First-principles data

At the optB88-vdW level, Ca3La6BC2Ge3 in C2/m, #12 shows a density of states within about 0.4 eV of the Fermi level of 0.477 states/eV per atom.